Calculated properties

crystal	case	method	remark	result
[Sn(NO3)(H2O)3]⁺(aq) + NO3⁻(aq) ⇌ [Sn(NO3)2(H2O)2](aq) + H2O	ligand, in any protonation state: nitrate	ωB97M-V/SMD//B3LYP-D4 with 12 explicit outer waters	this method missed its lab check; the method's mean absolute error on like measurements is 2.5 log units	log stability constant (log₁₀ K) at 25 °C -3.5; standard reaction Gibbs energy at 25 °C 20.2 kJ mol⁻¹
complexation reaction [Ni(H2PO4)2(H2O)4] + H2PO4⁻ → [Ni(H2PO4)3(H2O)3]⁻ + H2O in water	ligand, in any protonation state: phosphate	LC-ωPBE-D3(BJ)/SMD//B3LYP-D4 with no outer waters	the same calculation in ωB97M-V/SMD missed its lab check; the method's mean absolute error on like measurements is 10.4 log units	log stability constant (log₁₀ K) at 25 °C 3.6
binding of SO4²⁻ to [Ag(SO4)(H2O)3]⁻ in water to give [Ag(SO4)2(H2O)]³⁻ and 2 H2O	ligand, in any protonation state: sulfate	ωB97M-V/SMD//B3LYP-D4 with 12 explicit outer waters	this method missed its lab check; the method's mean absolute error on like measurements is 2.5 log units	log stability constant (log₁₀ K) at 25 °C -2.5; standard reaction Gibbs energy at 25 °C 14.4 kJ mol⁻¹
reaction of [Zn(H2O)6]²⁺ with C10H8N2 in water to give [Zn(C10H8N2)(H2O)4]²⁺ and 2 H2O	ligand, in any protonation state: 2,2′-bipyridine	ωB97M-V/SMD//B3LYP-D4 with 12 explicit outer waters	this method missed its lab check; the method's mean absolute error on like measurements is 2.5 log units	log stability constant (log₁₀ K) at 25 °C 8.5; standard reaction Gibbs energy at 25 °C -48.4 kJ mol⁻¹